First-principles data

According to PBEsol ΔSCF on r²SCAN+rVV10 geometries, a surface Ga atom (bonded to 4 N, and to Al of the adsorbate; 1.1 Å below the adsorbate-free surface's top heavy atom) beside reacted AlMe2(OiPr) (split into C4H10AlO (on Ga and N) and CH3 (on Ga)) on clean (10-10)-oriented GaN surface (surface coverage 1.01 nm⁻²) (remark: its lab check passed, but had no case like this; other products may be lower) has a core-level Ga 2p3/2 binding-energy shift (relative to the substrate's own line) of 0.17 eV.